DFT results

- Mg3Ga2Al2 [Immm, no. 71]: DFT-r2SCAN volume-normalised absorption cross-section of a small spherical particle in water over 400–700 nm 7.0 μm²/μm³, volume-normalised absorption cross-section of a small spherical particle in water over 700–1350 nm 2.0 μm²/μm³
- Mo2Co3Ga [P6_3/mmc, no. 194]: DFT-r2SCAN volume-normalised absorption cross-section of a small spherical particle in water over 400–700 nm 10 μm²/μm³, volume-normalised absorption cross-section of a small spherical particle in water over 700–1350 nm 3.7 μm²/μm³
- Y3P2Te [P-3m1, no. 164]: DFT-r2SCAN volume-normalised absorption cross-section of a small spherical particle in water over 400–700 nm 8.4 μm²/μm³, volume-normalised absorption cross-section of a small spherical particle in water over 700–1350 nm 13 μm²/μm³
- BaIrN [P4_2/mmc, no. 131]: DFT-r2SCAN volume-normalised absorption cross-section of a small spherical particle in water over 400–700 nm 28 μm²/μm³, volume-normalised absorption cross-section of a small spherical particle in water over 700–1350 nm 4.7 μm²/μm³
- Hf4ZrCu [P4/mmm]: DFT-r2SCAN volume-normalised absorption cross-section of a small spherical particle in water over 400–700 nm 17 μm²/μm³, volume-normalised absorption cross-section of a small spherical particle in water over 700–1350 nm 4.5 μm²/μm³
- V2RuC [R-3m, no. 166]: DFT-r2SCAN volume-normalised absorption cross-section of a small spherical particle in water over 400–700 nm 10 μm²/μm³, volume-normalised absorption cross-section of a small spherical particle in water over 700–1350 nm 2.8 μm²/μm³
- Y2NbIr3 [P63/mmc]: DFT-r2SCAN volume-normalised absorption cross-section of a small spherical particle in water over 400–700 nm 12 μm²/μm³, volume-normalised absorption cross-section of a small spherical particle in water over 700–1350 nm 4.9 μm²/μm³
- In4Ga5Sn [P4/nmm]: DFT-r2SCAN volume-normalised absorption cross-section of a small spherical particle in water over 400–700 nm 6.3 μm²/μm³, volume-normalised absorption cross-section of a small spherical particle in water over 700–1350 nm 1.6 μm²/μm³
- Sr3Pd6Ga2 [Im-3m, no. 229]: DFT-r2SCAN volume-normalised absorption cross-section of a small spherical particle in water over 400–700 nm 24 μm²/μm³, volume-normalised absorption cross-section of a small spherical particle in water over 700–1350 nm 7.0 μm²/μm³
- CuSeF [Pmn2_1, no. 31]: DFT-r2SCAN volume-normalised absorption cross-section of a small spherical particle in water over 400–700 nm 20 μm²/μm³, volume-normalised absorption cross-section of a small spherical particle in water over 700–1350 nm 6.7 μm²/μm³
- Ru2AlP [Cmcm]: DFT-r2SCAN volume-normalised absorption cross-section of a small spherical particle in water over 400–700 nm 14 μm²/μm³, volume-normalised absorption cross-section of a small spherical particle in water over 700–1350 nm 5.5 μm²/μm³
- LaPd2Cu [Pnma, no. 62]: DFT-r2SCAN volume-normalised absorption cross-section of a small spherical particle in water over 400–700 nm 14 μm²/μm³, volume-normalised absorption cross-section of a small spherical particle in water over 700–1350 nm 5.9 μm²/μm³
- Cu13Ge3WS16 [P-43n]: DFT-r2SCAN volume-normalised absorption cross-section of a small spherical particle in water over 400–700 nm 12 μm²/μm³, volume-normalised absorption cross-section of a small spherical particle in water over 700–1350 nm 2.0 μm²/μm³
- bcc La: DFT-r2SCAN volume-normalised absorption cross-section of a small spherical particle in water over 400–700 nm 14 μm²/μm³, volume-normalised absorption cross-section of a small spherical particle in water over 700–1350 nm 4.3 μm²/μm³
- Sr2Ag4Sb3As [P-4m2, no. 115]: r²SCAN+rVV10 volume-normalised absorption cross-section of a small spherical particle in water over 400–700 nm 14 μm²/μm³, volume-normalised absorption cross-section of a small spherical particle in water over 700–1350 nm 10 μm²/μm³
- Rh4Sn5 [Fmmm, no. 69]: DFT-r2SCAN volume-normalised absorption cross-section of a small spherical particle in water over 400–700 nm 15 μm²/μm³, volume-normalised absorption cross-section of a small spherical particle in water over 700–1350 nm 3.4 μm²/μm³
- CaAu4Cd2 [I4/mmm]: DFT-r2SCAN volume-normalised absorption cross-section of a small spherical particle in water over 400–700 nm 20 μm²/μm³, volume-normalised absorption cross-section of a small spherical particle in water over 700–1350 nm 4.3 μm²/μm³
- Mg2MnNi2 [Immm]: DFT-r2SCAN volume-normalised absorption cross-section of a small spherical particle in water over 400–700 nm 18 μm²/μm³, volume-normalised absorption cross-section of a small spherical particle in water over 700–1350 nm 5.3 μm²/μm³
- Fe2NiCuN [P4/mmm]: DFT-r2SCAN volume-normalised absorption cross-section of a small spherical particle in water over 400–700 nm 15 μm²/μm³, volume-normalised absorption cross-section of a small spherical particle in water over 700–1350 nm 7.7 μm²/μm³
- Ca3Pd2Au [Cmmm, no. 65]: DFT-r2SCAN volume-normalised absorption cross-section of a small spherical particle in water over 400–700 nm 39 μm²/μm³, volume-normalised absorption cross-section of a small spherical particle in water over 700–1350 nm 3.6 μm²/μm³
- PdAgZn4 [F-43m, no. 216]: DFT-r2SCAN volume-normalised absorption cross-section of a small spherical particle in water over 400–700 nm 16 μm²/μm³, volume-normalised absorption cross-section of a small spherical particle in water over 700–1350 nm 5.8 μm²/μm³
- TiPd12Sb3 [P4/mmm, no. 123]: DFT-r2SCAN volume-normalised absorption cross-section of a small spherical particle in water over 400–700 nm 13 μm²/μm³, volume-normalised absorption cross-section of a small spherical particle in water over 700–1350 nm 3.9 μm²/μm³
- Hf3Pd12Zn [P4/mmm, no. 123]: DFT-r2SCAN volume-normalised absorption cross-section of a small spherical particle in water over 400–700 nm 8.0 μm²/μm³, volume-normalised absorption cross-section of a small spherical particle in water over 700–1350 nm 3.0 μm²/μm³
- ErCu2Si2 [I4/mmm, no. 139]: DFT-r2SCAN volume-normalised absorption cross-section of a small spherical particle in water over 400–700 nm 15 μm²/μm³, volume-normalised absorption cross-section of a small spherical particle in water over 700–1350 nm 6.4 μm²/μm³